{"compound": "HfNbC2", "space_group": "I41/amd", "system": "(001) surface", "method": "r²SCAN", "work function [eV]": 3.52}
{"compound": "Zr2Cd", "space_group": "I4/mmm, #139", "system": "(109) facet", "method": "r²SCAN", "work function [eV]": 3.74}
{"compound": "Zr3Hg", "space_group": "Pm-3n", "system": "(210) surface", "method": "r²SCAN", "work function [eV]": 3.73}
{"compound": "InZr2Te4", "space_group": "P2/m, #10", "system": "(001) facet", "method": "r²SCAN", "work function [eV]": 3.88}
{"compound": "Zr4CN", "space_group": "Imma", "system": "(110) surface", "method": "GGA-PBEsol", "work function [eV]": 3.55}
{"compound": "YWN2", "space_group": "Pnma, #62", "system": "(212) facet", "method": "r2SCAN+rVV10", "work function [eV]": 3.56}
{"compound": "Ho5S7", "space_group": "C2/m, #12", "system": "(31-1) facet", "method": "r²SCAN", "work function [eV]": 2.87}
{"compound": "Hf8C3N2", "space_group": "C2/m, #12", "system": "(110) facet", "method": "r²SCAN", "work function [eV]": 3.39}
{"compound": "SbTe2", "space_group": "P-3m1", "system": "(01-11) surface", "method": "r2SCAN+rVV10", "work function [eV]": 4.74}
{"compound": "DyTcFe", "space_group": "Imma, #74", "system": "(001) facet", "method": "r²SCAN", "work function [eV]": 3.38}
{"compound": "(NO2)PtF6", "space_group": "Cmmm, #65", "system": "(011) facet", "method": "r2SCAN+rVV10", "work function [eV]": 8.09}
{"compound": "Ti3Ni4Al2", "space_group": "P-3m1, #164", "system": "(10-10) facet, without spin polarization", "method": "r²SCAN", "work function [eV]": 4.05}
{"compound": "Mg6Au", "space_group": "Cmcm, #63", "system": "(110) facet", "method": "r²SCAN", "work function [eV]": 3.63}
{"compound": "Mn5Ge3", "space_group": "P6_3/mcm, #193", "system": "(0001) facet", "method": "r²SCAN", "work function [eV]": 3.99}
{"compound": "MnFe8", "space_group": "R-3, #148", "system": "(3-1-21) facet", "method": "r²SCAN", "work function [eV]": 3.95}
{"compound": "Ca3Ni2Sn7", "space_group": "Cmmm, #65", "system": "(151) facet, without spin polarization", "method": "r2SCAN+rVV10", "work function [eV]": 3.95}
{"compound": "D8₈ Mn5Si3", "system": "(0001) facet", "method": "r²SCAN", "work function [eV]": 3.46}
{"compound": "Mg2Pd3Au", "space_group": "P4/mmm, #123", "system": "(110) facet", "method": "r²SCAN", "work function [eV]": 4.40}
{"compound": "Ga2Sb2Te5", "space_group": "P-3m1, #164", "system": "(0001) facet", "method": "r2SCAN+rVV10", "work function [eV]": 4.97}
{"compound": "Na3Cd11", "space_group": "Immm, #71", "system": "(001) facet", "method": "r2SCAN+rVV10", "work function [eV]": 3.44}
{"compound": "Ni4Ge3Si", "space_group": "P21/m", "system": "(103) surface, no spin", "method": "r²SCAN", "work function [eV]": 4.76}
{"compound": "delta-FeAl3Si2", "space_group": "Pbcn, #60", "system": "(100) facet, without spin polarization", "method": "r²SCAN", "work function [eV]": 4.62}
{"compound": "Pr2PdGa7", "space_group": "P-4m2", "system": "(112) surface", "method": "GGA-PBEsol", "work function [eV]": 4.00}
{"compound": "SrIn2As2", "space_group": "P6_3/mmc, #194", "system": "(10-10) facet", "method": "r²SCAN", "work function [eV]": 3.35}
{"compound": "delta-AuSn", "space_group": "P63/mmc", "system": "(10-10) surface", "method": "r²SCAN", "work function [eV]": 4.32}
{"compound": "A15 Ti3Pt", "system": "(210) facet", "method": "r²SCAN", "work function [eV]": 3.94}
{"compound": "SrPd4P2", "space_group": "P4_2/mnm, #136", "system": "(201) facet", "method": "r²SCAN", "work function [eV]": 3.88}
{"compound": "Ti5VC6", "space_group": "C2/m, #12", "system": "(131) facet", "method": "r²SCAN", "work function [eV]": 4.29}
{"compound": "LaCuSi", "space_group": "P6_3/mmc, #194", "system": "(10-13) facet", "method": "GGA-PBEsol", "work function [eV]": 2.87}
{"compound": "Y4Sb3Te", "space_group": "Pmmm, #47", "system": "(102) facet", "method": "GGA-PBEsol", "work function [eV]": 3.66}
{"compound": "ZrWMo", "space_group": "Imma, #74", "system": "(031) facet", "method": "r²SCAN", "work function [eV]": 3.76}
{"compound": "NdRhCu", "space_group": "Imma", "system": "(013) surface", "method": "r²SCAN", "work function [eV]": 3.11}